Task: estimate the PBE result for a substitutional cadmium impurity at the yttrium site in cubic Ga3YN4 in P-43m (1 in 4).
Answer: net spin magnetization integrated over the cell 1 Bohr magnetons and largest local spin magnetic moment μ_spin 0.188 Bohr magnetons

Task: estimate the WC result for a substitutional chromium impurity at the manganese site (site 3 of 3) in monoclinic Cd2Mn3Te5 in Cm (1 in 9) (remark: not the ground state).
Answer: net spin magnetization integrated over the cell 44 Bohr magnetons and largest local spin magnetic moment μ_spin 4.725 Bohr magnetons

Q: What does r²SCAN+D3(BJ) give for a substitutional lithium impurity at the magnesium site in tetragonal ordered Mg0.5Zn0.5Cl2 in P-4m2 (1 in 4)?
A: The net spin magnetization integrated over the cell is 0.999 Bohr magnetons and the largest local spin magnetic moment μ_spin is 0.123 Bohr magnetons.

Task: estimate the PBE result for the neutral nitrogen self-interstitial in phenacite-type Ge3N4 (28-atom cell).
Answer: net spin magnetization integrated over the cell 1 Bohr magnetons and largest local spin magnetic moment μ_spin 0.405 Bohr magnetons

Q: What does PBEsol give for a neutral As vacancy in In3P2As in I-4m2 (30-atom cell) (remark: doubtful: the moment doesn't fit the electron count, so bands are partly filled on this k-mesh)?
A: The net spin magnetization integrated over the cell is 0.731 Bohr magnetons and the largest local spin magnetic moment μ_spin is 0.042 Bohr magnetons.

Task: estimate the PBEsol result for a neutral chlorine vacancy in cubic CsRbPdCl6 in F-43m (36-atom cell) (remark: doubtful).
Answer: net spin magnetization integrated over the cell 1 Bohr magnetons

Q: What does PBEsol give for a substitutional nitrogen impurity at the oxygen site (site 4 of 6) in monoclinic ordered In0.5Al1.5O3 in Cm (8.33% N)?
A: The net spin magnetization integrated over the cell is 1 Bohr magnetons and the largest local spin magnetic moment μ_spin is 0.400 Bohr magnetons.

Q: What does PBE+D3(BJ) give for a neutral N vacancy (site 1 of 2) in β-Si3N4 in P63/m (28-atom cell)?
A: The net spin magnetization integrated over the cell is 0.999 Bohr magnetons and the largest local spin magnetic moment μ_spin is 0.103 Bohr magnetons.

Task: estimate the LDA result for a neutral antimony vacancy in trigonal AlSb in P3m1 (under -0.75% of biaxial strain in the (0001) plane, 36-atom cell) (remark: doubtful).
Answer: net spin magnetization integrated over the cell 0.236 Bohr magnetons and largest local spin magnetic moment μ_spin 0.036 Bohr magnetons

Task: estimate the LAK result for a substitutional phosphorus impurity at the silicon site (site 4 of 9) in trigonal ordered Ge0.4375Si0.5625 in P3m1 (1 in 27) (remark: doubtful).
Answer: net spin magnetization integrated over the cell 0.498 Bohr magnetons and largest local spin magnetic moment μ_spin 0.026 Bohr magnetons

Q: What does PBEsol give for a neutral Li interstitial in BSbO4 in I-4 (24-atom cell)?
A: The net spin magnetization integrated over the cell is 0.950 Bohr magnetons and the largest local spin magnetic moment μ_spin is 0.194 Bohr magnetons.

Q: What does PBE give for a substitutional indium impurity at the titanium site in cubic SrTiO3 in Pm-3m (1 in 8) (remark: doubtful)?
A: The net spin magnetization integrated over the cell is 0.295 Bohr magnetons and the largest local spin magnetic moment μ_spin is 0.025 Bohr magnetons.